Computed values

## cubic Be₃HgTe₄ in P4̄3m
LMBJ results
average electron effective mass: 0.18 m₀

## PtTe in P42/mmc, (101) surface, 6.8 Å film
r2SCAN results
vacuum work function: 5.14 eV

## orthorhombic Ba₅Bi₃O in Fmmm, neutral missing Bi atom (site 2 of 3), 36-site supercell, all Δμ = 0 relative to the elemental phases
HSE06 results
remark: doubtful: it includes the strain energy of another functional's geometry
formation energy: 2.04 eV

## B3NPAs in Cm, (010) surface, 5.9 Å film
r2SCAN results
VBM depth below vacuum: 5.84 eV

## orthorhombic Cu₂GeS₂Se (010) surface in Imm2, film thickness 5.6 Å
LDA results
electron affinity χ: 4.70 eV

## monoclinic TiSn₄Se₁₀ in C2/m, 2D sheet, 1-layer slab
HSE06+D3 results
mean NN distance: 2.653 Å
z_max − z_min of the atomic positions: 3.181 Å
cell parameter a: 3.760 Å
unit cell dimension b: 32.74 Å

## Ti4MoIr5 in P4/mmm, (110) surface, 6.1 Å film
PET-OMAD-S (machine-learned potential) results
surface energy σ: 2.60 J/m²

## orthorhombic MnZn₂N₃ (100) surface in Cmc2₁, film thickness 14.1 Å
PBEsol results
remark: not the ground state
vacuum work function: 4.28 eV

## tetragonal Y₂NiCuC in P4/mmm
AM05 results
density of states within about 0.4 eV of the Fermi energy: 0.649 states/eV per atom

## SbTe5 in P2/m, neutral Te-on-Sb antisite, 48-atom cell, Sb-rich
PBEsol results
formation energy: 0.27 eV

## Ba2CrO3F in P4/nmm
r²SCAN+rVV10 results
highest spin magnetic moment among all atomic sites: 2.450 μ_B

## Co2Hf3Ge4 in C2/m, Ga substituting for Ge (3-fold site), 1 in 16
PBEsol results
remark: doubtful: the cells may be in different spin or electronic states, so their differences needn't come from the stated change
density of states within about 0.4 eV of the Fermi energy: 0.538 states/eV per atom

## rhombohedral BeCd₂Zn₅Te₈ in R3m, neutral missing Te atom (site 6 of 8), 48-site supercell
PBE0+SOC results
computed maximum bandgap in the neighbourhood of the Fermi energy: 1.893 eV
computed occupied-unoccupied gap: 1.893 eV

## monoclinic Pb₄Sn₃S₄Se₃ in Cm, Sb at the S position (site 3 of 4), substitution level 1/12
HSE06 results
remark: doubtful: it includes the strain energy of another functional's geometry
energy of substitution: 1.61 eV

## monoclinic Ca₂CuGe₂ (010) surface in C2/m, film thickness 8.6 Å
SOGGA results
vacuum work function: 3.32 eV

## monoclinic InGaSe₂ in C2/m, 2D sheet, 2 layers thick
PBEsol+D3 results
average electron effective mass: 0.14 m₀